Simulation summary

At the HISS+SOC level, CdLaZnIn2 [I-4m2] shows a theoretical bandgap energy of 0.0 eV.
According to r²SCAN, NaYSSe [R3m] has a conduction-band effective mass of 0.54 m_e.
At the r²SCAN level, Pb4SnS5 [I4/mmm] shows an E_f of -0.6 eV atom⁻¹.
According to HSE12s, Ca2Mg3Pd [R-3m] has a theoretical bandgap energy of 0.0 eV.
According to GGA-PBEsol, Nb3Ru [Fm-3m] has a N(E) within ~0.2 eV of EF of 0.528 states/eV per atom, a ⟨vF⟩ of 5.482 10⁵ m/s, an isotropically averaged Drude plasma energy of 5.923 eV, a direction-averaged ρλ of 9.626 10⁻¹⁶ Ω m² and an E − E(P4/mmm) of 3.81 meV/atom.
At the GGA-PBEsol level, InGa2AsSb2 [P3m1] (-3% biaxial strain in the (10-10) plane) shows a N(E) within ~0.2 eV of EF of 0.072 states/eV per atom, an energy difference ΔE with respect to the unstrained lattice of 16.34 meV/atom and a mean biaxial stress (tension positive) of -3.104 GPa.
According to r²SCAN, MgSnZn3O5 [Imm2] has a N(E) within ~0.2 eV of EF of 0.025 states/eV per atom.
At the r²SCAN+D3(BJ) level, AgGaP2S6 [C2] shows a conduction-band effective mass of 0.38 m_e.
At the HSE level, TaMoAuPt [Pmmm] shows a theoretical bandgap energy of 0.0 eV.
At the r²SCAN level, Ba5SeS3Te [Cm] shows a D_calc of 4.559 g/cc, a ⟨dNN⟩ of 3.201 Å, a lattice constant a of 14.72 Å, a unit-cell edge length b of 6.634 Å, a unit-cell parameter c of 10.42 Å and an interaxial angle β in the conventional cell of 134.9 deg.
At the AM05 level, Sr3HfTi2Pt6 [Cmmm] shows a theoretical bandgap energy of 0.0 eV.
At the GGA-PBEsol level, BaSiP2O8 [C2/m] (at 1.5 GPa) (remark: without LO-TO splitting) shows a highest optical phonon frequency at Γ of 1192 1/cm.